α-cristobalite SiO2(101) with a single-silanol density of 4.9 nm⁻², band of the bend of OH bonded to La (one mode per cell) at the reacting site before the step La-O-H* + Hf(NMe2)4 → La-O-Hf(NMe2)3* + HNMe2 (earlier: LaCp3 binds at O-H and loses Cp as CpH, then H2O replaces the grafted group's Cp with OH, releasing CpH (twice)), lateral cell size 1.6 nm² / rev-vdW-DF2 (remark: such values missed their lab check in r2SCAN+rVV10; other bonds also changed, which the equation doesn't show; less sure, as it couples to atoms that were held) / band position (harmonic approximation) 429 1/cm
β-Si3N4(0001) functionalized with NH2 at 6.0/nm² and NH at 6.0/nm², band of the wag of NH2 bonded to Hf and Si (mixed with the Si-N stretch of NH bonded to Hf and Si; the higher in wavenumber of 2 such; 2 modes per cell) at the reacting site after the step N-H* + N-HfCl3* → (N)2HfCl2* + HCl (earlier: HfCl4 binds at N-H and loses Cl as HCl), lateral cell size 1.5 nm² / rev-vdW-DF2 (remark: such values missed their lab check in r2SCAN+rVV10; the product may have lower forms) / intensity-weighted centroid of the harmonic frequencies 854 1/cm